crystal & symmetry & functional & total (electronic + ionic) dielectric constant \\
\hline
AuLaO3 & Pnma & DFT-r2SCAN & 17 \\
DyNaO6Ti2 & P21/m & DFT-r2SCAN & 127 \\
Lu2Si2O7 (lutetium pyrosilicate) & Fd-3m & DFT-r2SCAN & 17 \\
Li2ZrF6 & C2/c & DFT-r2SCAN & 9 \\
KLiBeF4 & R3 & r2SCAN+rVV10 & 5 \\
F6KLuRb2 & P21/c & DFT-r2SCAN & 7 \\
BaCFNaO3 & P-6m2 & DFT-r2SCAN & 12 \\
Cs6HgSe4 & P63mc & r2SCAN+rVV10 & 8 \\
Be2F6Mg & P1 & DFT-r2SCAN & 4 \\
BiPb2Te4Tl & Cmmm & r2SCAN+rVV10 & 152 \\
Cs2BiCl3F2 & Cmcm & r2SCAN+rVV10 & 11 \\
GeMgSr & Pnma & DFT-r2SCAN & 28 \\
SrMg2Ga2N4 & Cm & DFT-r2SCAN & 16 \\
CsIBr2 (cesium dibromoiodide) & R-3m & DFT-r2SCAN & 8 \\
BCa2N5 & C2/m & DFT-r2SCAN & 7 \\
2H-LiNbS2 & P63/mmc & r2SCAN+rVV10 & 14 \\
CaBiO2Cl & P21/m & DFT-HSE06 & 14 \\
Br3GeIRb2 & Cm & r2SCAN+rVV10 & 32 \\
NaAlO2 (sodium metaaluminate) & P4/nmm & DFT-r2SCAN & 6 \\
Pb(N3)Cl & P21/m & r2SCAN+rVV10 & 33 \\
KBiSe2 & R-3m & DFT-r2SCAN & 40 \\
AlO3Rh & R-3 & DFT-r2SCAN & 12 \\
AlBMgO4 & Pnma & DFT-HSE06 & 8 \\
InK2Te4Tl & I-42m & DFT-PBEsol & 15 \\
Cl6Li2NaTl & C2/m & r2SCAN+rVV10 & 9 \\
HgTe2O5 & P21/c & r2SCAN+rVV10 & 14 \\
NNa2NbO5W & Pc & r2SCAN+rVV10 & 52 \\
CdCl & Immm & r2SCAN+rVV10 & 13 \\
BeBiF7Hg2 & P1 & DFT-HSE06 & 22 \\
C3GaN6Sc & P-6c2 & DFT-r2SCAN & 12 \\
O2P & Cc & DFT-HSE06 & 5 \\
ClLiMgS & Pmc21 & DFT-r2SCAN & 6 \\